- LuZr2N2 [R-3m]: DFT-r2SCAN E_f -1.60 eV per atom
- CsYBeSe3 [Cmcm]: DFT-HSE06 E_f -1.60 eV per atom
- Ni(NH3)2Br2 [Cm]: r2SCAN+rVV10 E_f -0.52 eV per atom
- Heusler LaCu2In, spin polarization neglected: DFT-PBE E_f -0.28 eV per atom
- Fe6CdGe6 [P6/mmm]: DFT-r2SCAN E_f 0.06 eV per atom
- Ti2Sn [P63/mmc]: DFT-r2SCAN E_f -0.19 eV per atom
- Sm4YbNi2B6 [R-3m]: DFT-r2SCAN E_f -0.47 eV per atom
- vulcanite cupric telluride: r2SCAN+rVV10 E_f -0.07 eV per atom; vs experiment: formation enthalpy = -6 kcal/mol, or -0.13 eV/atom (298 K)